DFT results

r²SCANh predicts that monoclinic Sr₆Y₂Al₄O₁₅ (C2) has a calculated energy band gap of 5.7 eV.
r²SCAN gives monoclinic Sr₄In₃ (C2/c) a shear modulus G of 15 GPa and a Young modulus of 37 GPa.